Simulation summary

amorphous In-Ga oxide (In:Ga = 1:5), O atom (bonded to 1 In and 2 Ga; to 2 In and 2 Ga without the defect; 2.70 Å from the defect) at interstitial H (charge -1; as H on metal; nearest metals In at 1.8 Å, In at 2.0 Å, Ga at 2.8 Å, Ga at 2.8 Å and In at 3.2 Å)
functional: r²SCAN
remark: not checked against measurements; a learned potential made the glass; usually not the lowest form at this charge; includes a lasting rearrangement of the glass; without the cell's charged background, about 0.2 eV higher per unit of positive charge; with the core hole its sign may differ
initial-state O 1s core-level binding energy shift relative to the O average in the defect-free film: -0.53 eV
ΔE$_{B}$(O 1s, initial state) with respect to the same site in the defect-free cell: -0.25 eV

a-In-Zn-O (cation ratio In:Zn = 1:3), O atom (bonded to 4 Zn; 3.01 Å from the defect) at an O vacancy holding one H (charge +1; as H on metal; the missing O was bonded to 1 In and 3 Zn; nearest metals Zn at 1.8 Å, In at 2.1 Å, Zn at 2.5 Å, Zn at 2.6 Å and Zn at 2.9 Å)
functional: r²SCAN
remark: not checked against measurements; a learned potential made the glass; without the cell's charged background, about 0.2 eV higher per unit of positive charge; with the core hole its sign may differ
initial-state O 1s core-level binding energy shift relative to the O average in the defect-free film: 0.58 eV
ΔE$_{B}$(O 1s, initial state) with respect to the same site in the defect-free cell: 0.08 eV

a-In–Ga–Zn–O with cation ratio In:Ga:Zn = 4:1:1, O atom (bonded to 4 In; 3.42 Å from the defect) at interstitial H (charge -1; as H on metal; nearest metals In at 1.8 Å, In at 3.1 Å, In at 3.4 Å, In at 3.5 Å and In at 3.5 Å)
functional: r²SCAN
remark: not checked against measurements; a learned potential made the glass; usually not the lowest form at this charge; without the cell's charged background, about 0.2 eV higher per unit of positive charge; with the core hole its sign may differ
initial-state O 1s core-level binding energy shift relative to the O average in the defect-free film: 0.30 eV
ΔE$_{B}$(O 1s, initial state) with respect to the same site in the defect-free cell: -0.01 eV

amorphous Ga-Zn oxide (Ga:Zn = 1:5), O atom (bonded to 1 Ga and 3 Zn; 2.55 Å from the defect) at an O vacancy with one H 2.6 Å away (charge -1; as H on metal; the missing O was bonded to 1 Ga and 2 Zn; the metals nearest to the vacant site are Zn at 1.4 Å, Zn at 1.5 Å, Zn at 1.8 Å, Ga at 2.5 Å and Zn at 2.9 Å)
functional: r²SCAN
remark: not checked against measurements; a learned potential made the glass; it may ionize in a larger cell; metals trap two of the electrons, and in HSE06 such forms are almost never as stable as charge +1; without the cell's charged background, about 0.2 eV higher per unit of positive charge; with the core hole its sign may differ
initial-state O 1s core-level binding energy shift relative to the O average in the defect-free film: 0.01 eV
ΔE$_{B}$(O 1s, initial state) with respect to the same site in the defect-free cell: 0.18 eV

amorphous Ga-Zn oxide (Ga:Zn = 1:2), O atom (bonded to 1 Ga and 2 Zn; to 1 Ga and 3 Zn without the defect; 3.20 Å from the defect) at interstitial H (charge +1; as a hydroxyl; nearest metals Ga at 2.4 Å, Zn at 2.5 Å, Zn at 2.5 Å, Zn at 2.7 Å and Zn at 2.7 Å)
functional: r²SCAN
remark: not checked against measurements; a learned potential made the glass; includes a lasting rearrangement of the glass; without the cell's charged background, about 0.2 eV higher per unit of positive charge; with the core hole its sign may differ
initial-state O 1s core-level binding energy shift relative to the O average in the defect-free film: -0.50 eV
ΔE$_{B}$(O 1s, initial state) with respect to the same site in the defect-free cell: -0.38 eV

a-Ga-Zn-O (cation ratio Ga:Zn = 5:1), O atom (bonded to 3 Ga; 3.70 Å from the defect) at interstitial H (charge +1; as a hydroxyl; nearest metals Ga at 2.4 Å, Ga at 2.5 Å, Ga at 2.5 Å, Zn at 3.0 Å and Ga at 3.1 Å)
functional: r²SCAN
remark: not checked against measurements; a learned potential made the glass; without the cell's charged background, about 0.2 eV higher per unit of positive charge; with the core hole its sign may differ
initial-state O 1s core-level binding energy shift relative to the O average in the defect-free film: 0.55 eV
ΔE$_{B}$(O 1s, initial state) with respect to the same site in the defect-free cell: 0.08 eV

InGaZnO$_{4}$ quenched into the amorphous state at 270 K ps⁻¹, O atom (bonded to 4 Zn; 2.90 Å from the defect) at an O vacancy (charge +2; the missing O was bonded to 1 In, 1 Ga and 1 Zn; nearest metals Zn at 1.9 Å, In at 2.2 Å, Zn at 2.5 Å, Ga at 3.1 Å and Zn at 3.4 Å)
functional: r²SCAN
remark: not checked against measurements; a learned potential made the glass; includes a lasting rearrangement of the glass; without the cell's charged background, about 0.2 eV higher per unit of positive charge; with the core hole its sign may differ
initial-state O 1s core-level binding energy shift relative to the O average in the defect-free film: -0.10 eV
ΔE$_{B}$(O 1s, initial state) with respect to the same site in the defect-free cell: 0.18 eV

a-Ga-Zn-O (cation ratio Ga:Zn = 2:1), O atom (bonded to 2 Ga and 1 Zn; 3.93 Å from the defect) at interstitial H (charge -1; as a hydroxyl; nearest metals Zn at 2.4 Å, Ga at 2.4 Å, Ga at 2.4 Å, Zn at 2.5 Å and Ga at 2.6 Å)
functional: r²SCAN
remark: not checked against measurements; a learned potential made the glass; metals trap two of the electrons; includes a lasting rearrangement of the glass; without the cell's charged background, about 0.2 eV higher per unit of positive charge; with the core hole its sign may differ
initial-state O 1s core-level binding energy shift relative to the O average in the defect-free film: -0.37 eV
ΔE$_{B}$(O 1s, initial state) with respect to the same site in the defect-free cell: 0.06 eV

a-Ga-Zn-O (cation ratio Ga:Zn = 1:1), O atom (bonded to 2 Ga and 1 Zn; 3.09 Å from the defect) at an O vacancy (charge 0; the missing O was bonded to 3 Ga; nearest metals Ga at 1.5 Å, Ga at 1.9 Å, Ga at 2.1 Å, Zn at 3.2 Å and Zn at 3.6 Å)
functional: r²SCAN
remark: not checked against measurements; a learned potential made the glass; includes a lasting rearrangement of the glass; with the core hole its sign may differ
initial-state O 1s core-level binding energy shift relative to the O average in the defect-free film: -0.44 eV
ΔE$_{B}$(O 1s, initial state) with respect to the same site in the defect-free cell: -0.22 eV

amorphous In-Ga-Zn oxide (In:Ga:Zn = 1:3:6), O atom (bonded to 1 Ga and 3 Zn; 3.60 Å from the defect) at interstitial H (charge +1; as a hydroxyl; nearest metals Zn at 2.3 Å, Ga at 2.5 Å, Ga at 2.6 Å, Zn at 2.7 Å and Ga at 3.1 Å)
functional: r²SCAN
remark: not checked against measurements; a learned potential made the glass; without the cell's charged background, about 0.2 eV higher per unit of positive charge; with the core hole its sign may differ
initial-state O 1s core-level binding energy shift relative to the O average in the defect-free film: 0.01 eV
ΔE$_{B}$(O 1s, initial state) with respect to the same site in the defect-free cell: 0.06 eV

a-In-Zn-O (cation ratio In:Zn = 5:1), O atom (of a hydroxyl; neighbours In at 2.24 Å (which has 6 O), In at 2.30 Å (6 O), In at 2.32 Å (5 O); H at 0.973 Å; 0.97 Å from the defect) at interstitial H (charge -1; as a hydroxyl; nearest metals In at 2.6 Å, In at 3.0 Å, In at 3.0 Å, In at 3.3 Å and In at 3.3 Å)
functional: r²SCAN
remark: not checked against measurements; a learned potential made the glass; the structure isn't a minimum in HSE06; it may ionize in a larger cell; metals trap two of the electrons, and in HSE06 such forms are almost never as stable as charge +1; includes a lasting rearrangement of the glass; without the cell's charged background, about 0.2 eV higher per unit of positive charge; with the core hole its sign may differ
initial-state O 1s core-level binding energy shift relative to the O average in the defect-free film: 1.14 eV
ΔE$_{B}$(O 1s, initial state) with respect to the same site in the defect-free cell: 0.98 eV

amorphous In-Ga oxide (In:Ga = 1:1), O atom (bonded to 3 In and 1 Ga; 2.54 Å from the defect) at interstitial H (charge +1; as a hydroxyl; nearest metals Ga at 2.4 Å, Ga at 2.5 Å, In at 2.6 Å, In at 2.6 Å and In at 2.7 Å)
functional: r²SCAN
remark: not checked against measurements; a learned potential made the glass; without the cell's charged background, about 0.2 eV higher per unit of positive charge; with the core hole its sign may differ
initial-state O 1s core-level binding energy shift relative to the O average in the defect-free film: -0.54 eV
ΔE$_{B}$(O 1s, initial state) with respect to the same site in the defect-free cell: -0.08 eV

amorphous In-Ga-Zn oxide (In:Ga:Zn = 1:2:1), O atom (bonded to 3 Ga; 3.22 Å from the defect) at interstitial H (charge -1; as H on metal; nearest metals Ga at 1.6 Å, Ga at 2.7 Å, Ga at 2.9 Å, Zn at 3.2 Å and Zn at 3.4 Å)
functional: r²SCAN
remark: not checked against measurements; a learned potential made the glass; usually not the lowest form at this charge; without the cell's charged background, about 0.2 eV higher per unit of positive charge; with the core hole its sign may differ
initial-state O 1s core-level binding energy shift relative to the O average in the defect-free film: -0.07 eV
ΔE$_{B}$(O 1s, initial state) with respect to the same site in the defect-free cell: -0.02 eV

a-In-Ga-O (cation ratio In:Ga = 1:2), O atom (bonded to 3 Ga; 3.94 Å from the defect) at an O vacancy (charge 0; the missing O was bonded to 1 In and 2 Ga; nearest metals Ga at 1.7 Å, In at 1.8 Å, Ga at 2.4 Å, Ga at 3.4 Å and Ga at 3.4 Å)
functional: r²SCAN
remark: not checked against measurements; a learned potential made the glass; it may ionize in a larger cell; with the core hole its sign may differ
initial-state O 1s core-level binding energy shift relative to the O average in the defect-free film: 0.49 eV
ΔE$_{B}$(O 1s, initial state) with respect to the same site in the defect-free cell: -0.08 eV

amorphous In-Ga-Zn oxide (In:Ga:Zn = 2:1:3), O atom (bonded to 1 In, 1 Ga and 1 Zn; 3.04 Å from the defect) at an O vacancy holding one H (charge -1; as H on metal; the missing O was bonded to 2 In and 2 Zn; nearest metals Zn at 1.5 Å, In at 1.7 Å, Zn at 2.1 Å, In at 2.5 Å and In at 3.5 Å)
functional: r²SCAN
remark: not checked against measurements; a learned potential made the glass; it may ionize in a larger cell; metals trap two of the electrons, and in HSE06 such forms are almost never as stable as charge +1; without the cell's charged background, about 0.2 eV higher per unit of positive charge; with the core hole its sign may differ
initial-state O 1s core-level binding energy shift relative to the O average in the defect-free film: 0.02 eV
ΔE$_{B}$(O 1s, initial state) with respect to the same site in the defect-free cell: -0.02 eV

a-In-Zn-O (cation ratio In:Zn = 1:2), O atom (bonded to 1 In and 3 Zn; 3.37 Å from the defect) at an O vacancy (charge 0; the missing O was bonded to 1 In and 3 Zn; nearest metals Zn at 1.7 Å, In at 2.4 Å, Zn at 2.4 Å, Zn at 2.7 Å and Zn at 3.0 Å)
functional: r²SCAN
remark: not checked against measurements; a learned potential made the glass; with the core hole its sign may differ
initial-state O 1s core-level binding energy shift relative to the O average in the defect-free film: 0.28 eV
ΔE$_{B}$(O 1s, initial state) with respect to the same site in the defect-free cell: 0.23 eV

a-In-Zn-O (cation ratio In:Zn = 1:1), O atom (bonded to 3 In; 3.26 Å from the defect) at an O vacancy (charge 0; the missing O was bonded to 1 In and 3 Zn; nearest metals In at 1.9 Å, Zn at 2.0 Å, Zn at 2.3 Å, Zn at 2.4 Å and In at 2.9 Å)
functional: r²SCAN
remark: not checked against measurements; a learned potential made the glass; it may ionize in a larger cell; with the core hole its sign may differ
initial-state O 1s core-level binding energy shift relative to the O average in the defect-free film: -0.60 eV
ΔE$_{B}$(O 1s, initial state) with respect to the same site in the defect-free cell: -0.14 eV

a-In–Ga–Zn–O with cation ratio In:Ga:Zn = 3:1:1, O atom (bonded to 3 In; 1.97 Å from the defect) at interstitial H (charge -1; as a hydroxyl; nearest metals Ga at 2.4 Å, Ga at 2.4 Å, In at 3.0 Å, In at 3.0 Å and Zn at 3.3 Å)
functional: r²SCAN
remark: not checked against measurements; a learned potential made the glass; metals trap two of the electrons, and in HSE06 such forms are almost never as stable as charge +1; includes a lasting rearrangement of the glass; without the cell's charged background, about 0.2 eV higher per unit of positive charge; with the core hole its sign may differ
initial-state O 1s core-level binding energy shift relative to the O average in the defect-free film: 0.33 eV
ΔE$_{B}$(O 1s, initial state) with respect to the same site in the defect-free cell: 0.10 eV

amorphous In2O3, O atom (bonded to 3 In; 3.14 Å from the defect) at an O vacancy holding one H (charge +1; as H on metal; the missing O was bonded to 4 In; nearest metals In at 2.0 Å, In at 2.3 Å, In at 2.4 Å, In at 2.8 Å and In at 4.0 Å)
functional: r²SCAN
remark: not checked against measurements; a learned potential made the glass; without the cell's charged background, about 0.2 eV higher per unit of positive charge; with the core hole its sign may differ
initial-state O 1s core-level binding energy shift relative to the O average in the defect-free film: -0.55 eV
ΔE$_{B}$(O 1s, initial state) with respect to the same site in the defect-free cell: 0.14 eV

a-In-Zn-O (cation ratio In:Zn = 2:1), O atom (neighbours In at 2.12 Å (which has 5 O), In at 2.13 Å (5 O), In at 2.18 Å (5 O)), quenched structure 5, no defects
functional: r²SCAN
remark: not checked against measurements; a learned potential made the glass
initial-state O 1s core-level binding energy shift relative to the O average in the defect-free film: 0.21 eV

a-In–Ga–Zn–O with cation ratio In:Ga:Zn = 5:1:6, O atom (bonded to 1 In, 1 Ga and 2 Zn; 2.89 Å from the defect) at an O vacancy holding one H (charge -1; as H on metal; the missing O was bonded to 1 In, 1 Ga and 2 Zn; nearest metals Ga at 1.5 Å, Zn at 1.9 Å, In at 2.0 Å, Zn at 2.7 Å and Zn at 2.8 Å)
functional: r²SCAN
remark: not checked against measurements; a learned potential made the glass; it may ionize in a larger cell; metals trap two of the electrons, and in HSE06 such forms are almost never as stable as charge +1; without the cell's charged background, about 0.2 eV higher per unit of positive charge; with the core hole its sign may differ
initial-state O 1s core-level binding energy shift relative to the O average in the defect-free film: 0.14 eV
ΔE$_{B}$(O 1s, initial state) with respect to the same site in the defect-free cell: -0.01 eV

a-In–Ga–Zn–O with cation ratio In:Ga:Zn = 3:1:2, O atom (bonded to 1 In, 1 Ga and 1 Zn; to 1 In, 1 Ga and 2 Zn without the defect; 2.91 Å from the defect) at an O vacancy holding two H (charge +2; as one H on metal and a hydroxyl; the missing O was bonded to 1 In and 2 Zn; nearest metals Zn at 1.9 Å, Zn at 2.0 Å, In at 2.1 Å, In at 3.3 Å and Ga at 3.4 Å)
functional: r²SCAN
remark: not checked against measurements; a learned potential made the glass; without the cell's charged background, about 0.2 eV higher per unit of positive charge; with the core hole its sign may differ
initial-state O 1s core-level binding energy shift relative to the O average in the defect-free film: 0.39 eV
ΔE$_{B}$(O 1s, initial state) with respect to the same site in the defect-free cell: 0.25 eV

a-In–Ga–Zn–O with cation ratio In:Ga:Zn = 3:2:1, O atom (bonded to 2 In and 2 Ga; 2.47 Å from the defect) at interstitial H (charge -1; as H on metal; nearest metals In at 1.8 Å, In at 1.9 Å, Ga at 2.9 Å, Ga at 3.0 Å and Ga at 3.1 Å)
functional: r²SCAN
remark: not checked against measurements; a learned potential made the glass; usually not the lowest form at this charge; includes a lasting rearrangement of the glass; without the cell's charged background, about 0.2 eV higher per unit of positive charge; with the core hole its sign may differ
initial-state O 1s core-level binding energy shift relative to the O average in the defect-free film: 0.29 eV
ΔE$_{B}$(O 1s, initial state) with respect to the same site in the defect-free cell: -0.17 eV

a-In–Ga–Zn–O with cation ratio In:Ga:Zn = 10:1:1, O atom (bonded to 3 In and 1 Zn; 3.42 Å from the defect) at an O vacancy holding one H (charge -1; as H on metal; the missing O was bonded to 4 In; nearest metals In at 1.7 Å, In at 1.9 Å, In at 2.6 Å, In at 2.6 Å and In at 4.0 Å)
functional: r²SCAN
remark: not checked against measurements; a learned potential made the glass; it may ionize in a larger cell; metals trap two of the electrons, and in HSE06 such forms are almost never as stable as charge +1; without the cell's charged background, about 0.2 eV higher per unit of positive charge; with the core hole its sign may differ
initial-state O 1s core-level binding energy shift relative to the O average in the defect-free film: -0.09 eV
ΔE$_{B}$(O 1s, initial state) with respect to the same site in the defect-free cell: -0.06 eV

a-In–Ga–Zn–O with cation ratio In:Ga:Zn = 2:3:1, O atom (bonded to 1 In and 2 Ga; 2.85 Å from the defect) at an O vacancy with one H 2.5 Å away (charge -1; as H on metal; the missing O was bonded to 2 Ga and 1 Zn; the metals nearest to the vacant site are Ga at 1.4 Å, Zn at 1.6 Å, Ga at 2.9 Å, Ga at 3.4 Å and Zn at 3.4 Å)
functional: r²SCAN
remark: not checked against measurements; a learned potential made the glass; metals trap two of the electrons, and in HSE06 such forms are almost never as stable as charge +1; without the cell's charged background, about 0.2 eV higher per unit of positive charge; with the core hole its sign may differ
initial-state O 1s core-level binding energy shift relative to the O average in the defect-free film: 0.08 eV
ΔE$_{B}$(O 1s, initial state) with respect to the same site in the defect-free cell: -0.44 eV

a-In–Ga–Zn–O with cation ratio In:Ga:Zn = 1:4:1, O atom (neighbours Ga at 1.97 Å (which has 4 O), Zn at 2.00 Å (5 O), Ga at 2.04 Å (5 O), In at 2.16 Å (6 O); H at 2.25 Å; 2.25 Å from the defect) at interstitial H (charge -1; as H on metal; nearest metals Ga at 1.6 Å, Ga at 1.8 Å, Zn at 2.8 Å, Ga at 3.1 Å and In at 3.2 Å)
functional: r²SCAN
remark: not checked against measurements; a learned potential made the glass; usually not the lowest form at this charge; without the cell's charged background, about 0.2 eV higher per unit of positive charge; with the core hole its sign may differ
initial-state O 1s core-level binding energy shift relative to the O average in the defect-free film: -0.24 eV
ΔE$_{B}$(O 1s, initial state) with respect to the same site in the defect-free cell: -0.71 eV

a-In–Ga–Zn–O with cation ratio In:Ga:Zn = 5:1:3, O atom (bonded to 1 In and 3 Zn; to 1 In and 2 Zn without the defect; 2.19 Å from the defect) at an O vacancy (charge +2; the missing O was bonded to 2 In and 2 Zn; nearest metals In at 2.1 Å, Zn at 2.4 Å, In at 2.6 Å, Zn at 2.8 Å and Zn at 2.8 Å)
functional: r²SCAN
remark: not checked against measurements; a learned potential made the glass; includes a lasting rearrangement of the glass; without the cell's charged background, about 0.2 eV higher per unit of positive charge; with the core hole its sign may differ
initial-state O 1s core-level binding energy shift relative to the O average in the defect-free film: 0.02 eV
ΔE$_{B}$(O 1s, initial state) with respect to the same site in the defect-free cell: 0.02 eV

amorphous In-Ga oxide (In:Ga = 3:1), O atom (bonded to 3 In; 2.65 Å from the defect) at interstitial H (charge -1; as a hydroxyl; nearest metals In at 2.3 Å, In at 2.4 Å, In at 2.7 Å, In at 2.9 Å and In at 2.9 Å)
functional: r²SCAN
remark: not checked against measurements; a learned potential made the glass; metals trap two of the electrons, and in HSE06 such forms are almost never as stable as charge +1; without the cell's charged background, about 0.2 eV higher per unit of positive charge; with the core hole its sign may differ
initial-state O 1s core-level binding energy shift relative to the O average in the defect-free film: -0.11 eV
ΔE$_{B}$(O 1s, initial state) with respect to the same site in the defect-free cell: 0.06 eV

amorphous In-Ga-Zn oxide (In:Ga:Zn = 1:1:4), O atom (bonded to 1 In and 3 Zn; 3.39 Å from the defect) at an O vacancy with one H 3.4 Å away (charge -1; as H on metal; the missing O was bonded to 1 Ga and 2 Zn; the metals nearest to the vacant site are Zn at 1.6 Å, Zn at 1.7 Å, Zn at 2.1 Å, Zn at 2.2 Å and Zn at 3.3 Å)
functional: r²SCAN
remark: not checked against measurements; a learned potential made the glass; it may ionize in a larger cell; metals trap two of the electrons, and in HSE06 such forms are almost never as stable as charge +1; includes a lasting rearrangement of the glass; without the cell's charged background, about 0.2 eV higher per unit of positive charge; with the core hole its sign may differ
initial-state O 1s core-level binding energy shift relative to the O average in the defect-free film: -0.02 eV
ΔE$_{B}$(O 1s, initial state) with respect to the same site in the defect-free cell: -0.13 eV

amorphous In-Ga oxide (In:Ga = 2:1), O atom (bonded to 3 In; 2.93 Å from the defect) at an O vacancy (charge 0; the missing O was bonded to 2 In and 1 Ga; nearest metals Ga at 1.6 Å, In at 2.0 Å, In at 2.6 Å, In at 3.1 Å and In at 3.4 Å)
functional: r²SCAN
remark: not checked against measurements; a learned potential made the glass; with the core hole its sign may differ
initial-state O 1s core-level binding energy shift relative to the O average in the defect-free film: -0.21 eV
ΔE$_{B}$(O 1s, initial state) with respect to the same site in the defect-free cell: 0.08 eV